## La2Co3Ni in R-3m
r2SCAN results
distance between nearest cobalt atoms: 2.50 Å
Co–Ni nearest-neighbor distance: 2.74 Å
La–Ni nearest-neighbor distance: 2.97 Å

## VMoRh in P4/nmm
r2SCAN results
vanadium 3d occupation number per atom: 3.8
occupied V 3d band centre relative to EF: -2.39 eV
molybdenum 4d occupation number per atom: 5.2
occupied Mo 4d band centre relative to EF: -2.67 eV
rhodium 4d occupation number per atom: 8.3
occupied Rh 4d band centre relative to EF: -3.15 eV

## RbAgTe in P63/mmc
r2SCAN+rVV10 results
conduction-band effective mass: 0.12 m0

## Zr2CuAl2 in C2/m
r2SCAN results
V/N: 18.1 A^3/atom

## Ba2AgBiO6 in C2/m
r2SCAN shifted to the HSE06 gap results
computed offset of the absorption onset above the band gap: 0.45 eV
energy at which direct absorption first reaches 10 per micrometre: 2.50 eV
direct absorption coefficient at 589 nm: 3.1 per μm
ideal solar cell efficiency η (thickness L = 0.5 μm, direct absorption): 16.3 %

## CsAgZnS2 in Cmme
r2SCAN+rVV10 results
DOS effective mass md* of the conduction band: 0.59 m0
Nc at 300 K: 1.1e+19 per cm³
energy separation to the next conduction band: 0.14 eV
hole effective mass mp*: 0.95 m0
valence band DOS mass: 2.3 m0
effective valence band density of states (300 K): 8.8e+19 per cm³

## C13H9CoN5O5 in C2/c
r2SCAN+rVV10 results
mean Co spin magnetic moment including the spin polarization it induces: 3 μB

## MgCo2Mn4O12 in C2
r2SCAN+U+rVV10 results
net magnetization: 0.63 μB per atom

## Y2Ge2Bi in P4/mbm
r2SCAN results
ρλ along the worst axis: 23.0 ×10⁻¹⁶ Ω m²

## AsSe2 in C2
r2SCAN+rVV10 results
shear modulus of elasticity: 9.5 GPa
elastic modulus (E): 24.4 GPa
Poisson ratio (ν): 0.29
theoretical density: 4.87 g/cm^3
bulk modulus −V(∂P/∂V): 14.2 GPa
universal anisotropy index A^U: 4.1

## Ba2Fe3F10 in P21/c
r2SCAN+U results
V/N: 14.2 A^3/atom

## Li7Nb8O24 in P1
r2SCAN results
hole eff. mass (17° from a): 14 m0
effective mass of holes at an angle of 28° to [1−11]: 22 m0
effective mass of holes at an angle of 8° to [1−1−1]: 30 m0

## Pd3CrSe4 in P-43m
r2SCAN results
palladium 4d occupation number per atom: 9.1
occupied Pd 4d band centre relative to EF: -3.12 eV
chromium 3d occupation number per atom: 5.2
occupied Cr 3d band centre relative to EF: -2.43 eV
selenium 4p occupation number per atom: 4.3
occupied Se 4p band centre relative to EF: -4.09 eV

## Na2FeSnF6 in P1
r2SCAN+U results
iron site moment: 3.47 μB

## TiV3 in Fm-3m
r2SCAN results
imaginary part of the dielectric constant due to interband transitions at 0.5 eV: 43
imaginary part of the dielectric constant due to interband transitions at 0.75 eV: 27
imaginary part of the dielectric constant due to interband transitions at 1 eV: 25
imaginary part of the dielectric constant due to interband transitions at 1.25 eV: 32
imaginary part of the dielectric constant due to interband transitions at 1.5 eV: 23
imaginary part of the dielectric constant due to interband transitions at 2 eV: 19

## CdZnO2 in P3m1
r2SCAN results
energy offset between the first and second valence bands: 0.00 eV